First-principles data

## RuNi₃SiGe (P-6m2, #187)
DFT (r2SCAN) results
ΔHf: -0.23 eV/atom

## Pd₃In₂ intermetallic (P-3m1, #164)
hybrid DFT (HSE06) results
remark: doubtful: it includes the strain energy of another functional's geometry
ΔHf: -0.55 eV/atom

## YRhH₆ (yttrium rhodium hydride) (R-3m, #166)
MS0 results
ΔHf: -0.48 eV/atom

## NbSi (niobium silicide) (Cmmm, #65)
PET-OMat-S (machine-learned potential) results
ΔHf: -0.31 eV/atom

## TiMo₅Ge₂ (titanium molybdenum germanide) (P-4m2, #115)
DFT-PBEsol results
ΔHf: -0.33 eV/atom

## Sc₃Sn intermetallic (Pm-3m, #221)
DFT (r2SCAN) results
ΔHf: -0.45 eV/atom

## Ni₂CuIn intermetallic (P4/mmm, #123)
TPSS results
remark: doubtful: it includes the strain energy of another functional's geometry
ΔHf: -0.08 eV/atom

## Ti₄Mo intermetallic (R-3m, #166)
PET-OMat-S (machine-learned potential) results
ΔHf: -0.03 eV/atom

## SrYNaSe₃ (strontium yttrium sodium selenide) (Cmcm, #63)
DFT-PBEsol results
ΔHf: -1.63 eV/atom

## YRu₁₂B₆ (yttrium ruthenium boride) (R-3m, #166)
hybrid DFT (HSE06) results
ΔHf: -0.30 eV/atom

## Ta₂VSiC₄ (P3m1, #156)
hybrid DFT (HSE06) results
remark: doubtful: it includes the strain energy of another functional's geometry
ΔHf: 0.03 eV/atom

## BeCd₃Se₂Te₂ (Pmm2, #25)
AM05 results
ΔHf: -0.44 eV/atom